DFT (r2SCAN) gives a Zn-on-Ni substitution (Zn_Ni) in NiAs-type NiPo (1 out of 16) a density of states N(E) averaged over approximately EF ± 0.4 eV of 0.606 states/eV per atom.
rev-vdW-DF2 gives a neutral B vacancy (V_B) in Ba2Ir2BGe2 (space group C2/m, #12) (relative to the pure elements, supercell of 28 atoms) (remark: doubtful: it includes the strain energy of another functional's geometry) a defect formation energy of 1.82 eV.
DFT (r2SCAN) gives a 2D sheet of SiS2 a calculated largest Eg near the Fermi energy of 1.796 eV and a calculated E_gap (HOMO-LUMO) of 1.796 eV.
PBEsol+DMFT gives CoInSn (space group P4/mbm, #127) a highest long-lived on-site d-electron moment in the paramagnetic (PM) phase of 0.203 μB, a largest instantaneous d-electron local moment of 1.400 μB and a quasiparticle mass enhancement of 1.363.
rev-vdW-DF2 predicts that the (0 0 1) face of Pt4In (space group Imma, #74) (13.9-Å-thick slab) (remark: doubtful: it includes the strain energy of another functional's geometry) has an E_surf of 1.99 J m⁻².
PBEsol+DMFT gives ZnMn3O7 (space group R-3) (remark: not the ground state) a highest long-lived on-site d-electron moment in the paramagnetic (PM) phase of 2.933 μB and a largest instantaneous d-electron local moment of 3.135 μB.
PET-OMAD-S (machine-learned potential) gives a neutral Ga vacancy (V_Ga) (6-fold site) in Y3Cu2Ga7 (space group R-3m, #166) (relative to the pure elements, supercell of 48 atoms) a defect formation energy of 1.29 eV.
HISS predicts that a (110) film of Ti6C5 (about 9 Å thick, with Hf for the outermost Ti) has a WF of 2.44 eV.
DFT (PBEsol) predicts that a N-on-C substitution (N_C) in Ge6Si3C (space group I-4m2, #119) (1 out of 5) has a density of states N(E) averaged over approximately EF ± 0.4 eV of 0.124 states/eV per atom.
vdW-DF2 gives Ir2AuZn4 (space group Cmmm, #65) a density of states N(E) averaged over approximately EF ± 0.4 eV of 0.298 states/eV per atom.
DFT (r2SCAN) predicts that MgAlGaSnAs4 (space group I-4, #82) has a bulk elastic modulus of 63 GPa.
DFT (r2SCAN) predicts that Mg2ZnV2O8 (space group C2/m) has an E_f of -2.59 eV atom⁻¹.
DFT (LDA) gives a neutral Sc vacancy (V_Sc) (site 1 of 2) in Y2ScInN4 (space group C2/m, #12) (32-atom host supercell) a net spin magnetisation per cell of 2.938 μB and a max. atomic spin moment ms of 0.476 μB.
WC gives a neutral Ca vacancy (V_Ca) in Na3Ca2BiO6 (space group Fddd, #70) (24-atom host supercell) a net spin magnetisation per cell of 2 μB and a max. atomic spin moment ms of 0.304 μB.
HISS predicts that a film, in (100) orientation, of CaPd2Sn (~8 Å thick, indexed on the ordered crystal's axes, outermost Sn replaced by Ge) has a calculated VBM–CBM gap of 0.00 eV.
hybrid DFT (HSE06) predicts that Zn2ZrF8 (space group C2/m, #12) has a V/N of 13.1 Å³ per atom.